{"compound": "Al₂Cu₄Ag", "space_group": "I4/mmm", "method": "HISS", "N(E) within ~0.2 eV of EF [states/eV per atom]": 0.190}
{"compound": "tricalcium uranate", "space_group": "R3̄", "method": "HISS", "calculated largest spacing between adjacent energy levels near the Fermi level [eV]": 5.234, "calculated highest occupied to lowest unoccupied eigenvalue gap [eV]": 5.234}
{"compound": "(010) FeMnB₂ surface", "space_group": "Amm2", "system": "film 8.7 angstroms in thickness", "method": "HSE06", "work function φ [eV]": 4.1}
{"compound": "Li4Sr2AsPH2", "space_group": "Amm2", "method": "PBEsol", "me* [m0]": 0.75}
{"compound": "WRu5Si4", "space_group": "P4/mmm", "method": "PBEsol", "formation enthalpy [eV/atom]": -0.6}
{"compound": "Hf₈C₂N₃", "space_group": "C2/m", "system": "neutral C-site vacancy, supercell size: 26 atoms, reference: pure elements", "method": "LDA", "remark": "doubtful: it includes the strain energy of another functional's geometry", "defect formation energy [eV]": 2.1}
{"compound": "NaZn2GaO4", "space_group": "I-42m", "method": "PBEsol", "static relative permittivity": 8}
{"compound": "(112̄0) ScFrSe₂ surface", "space_group": "P6₃/mmc", "system": "film 4.0 angstroms in thickness", "method": "r²SCAN", "electron affinity χ [eV]": 2.2}
{"compound": "(100) CuHfSc surface", "space_group": "P4/nmm", "system": "film 4.7 angstroms in thickness", "method": "PBEsol", "N(E) within ~0.2 eV of EF [states/eV per atom]": 1.473}
{"compound": "Co₃Fe", "space_group": "P4/nmm", "system": "neutral Fe-site vacancy, 32-atom supercell", "method": "r²SCAN", "mean radial shift ⟨Δr⟩ of the defect's first neighbours (negative if inward) [Å]": -0.022, "largest displacement magnitude among host-lattice atoms [Å]": 0.074}
{"compound": "Ag2CdI4", "space_group": "I-42m", "system": "(101) surface, 17.0 Å film", "method": "r²SCAN", "surface energy [J/m2]": 0.1}
{"compound": "NaAg3S2", "space_group": "Fd-3m", "system": "neutral S vacancy, 24-atom cell, from the pure elements", "method": "HSE06", "remark": "doubtful: it includes the strain energy of another functional's geometry", "defect formation energy [eV]": 1.9}